Calculated properties

crystal, system, theory, remark, ¹⁷O C_Q [MHz], quadrupolar asymmetry parameter η_Q
amorphous InGaZnO₄ cooled from the melt at 3 K/ps, "O atom (neighbours Zn at 1.95 Å (which has 4 O), In at 2.07 Å (5 O), In at 2.08 Å (4 O); 2.57 Å from the defect) at an O vacancy holding two H (charge 0; as two H on metals; the missing O was bonded to 2 In, 1 Ga and 1 Zn; nearest metals Ga at 1.7 Å, Zn at 2.0 Å, In at 2.2 Å, In at 2.6 Å and Zn at 3.3 Å)", LAK on r2SCAN geometries, such values missed their lab check; a learned potential made the glass, 5.73, 0.56